## reconstructed amorphous SiO2 with F, one impact of a neutral 25 eV Kr atom, incident along the normal, aimed at a point 0.1 Å from the highest Si atom, on a line that passes 0.89 Å from F 0.8 Å above the top and 0.10 Å from Si 0.4 Å below the top, slab at 0 K, depths below the host's highest atom, negative above it
r2SCAN molecular dynamics results
remark: one trajectory, not a mean; a learned potential made the glass
distance from the projectile to the nearest atom at 57.6 fs: 1.96 angstrom
distance from the projectile to the nearest atom at 97.9 fs: 3.00 angstrom
distance from the projectile to the nearest atom at 139.5 fs: 2.61 angstrom
distance from the projectile to the nearest atom at 179.7 fs: 3.04 angstrom
distance from the projectile to the nearest atom at 263.7 fs: 3.35 angstrom
distance from the projectile to the nearest atom at 305.7 fs: 3.60 angstrom